Simulation summary

## Al2 In1 N5 Sc2 (space group Imm2, No. 44)
LDA results
theoretical maximum bandgap in the neighbourhood of the Fermi energy: 1.247 eV
theoretical energy gap between occupied and unoccupied states: 1.247 eV